{"formula": "α-cristobalite SiO2(101) with 4.9 single silanols per nm²", "case": "band of the bend of OH bonded to Si (mixed with the Si-O stretch of OH bonded to Si; motion of the slab's own bonds; 3 modes per cell) at the reacting site after the step O-H* + HfI4 → O-HfI3* + HI, 1.6 nm² cell", "xc": "r²SCAN+rVV10", "remark": "not checked against measurements; the product may have lower forms; less sure, as it couples to atoms that were held", "infrared band strength per cell for out-of-plane polarisation [km/mol]": 150}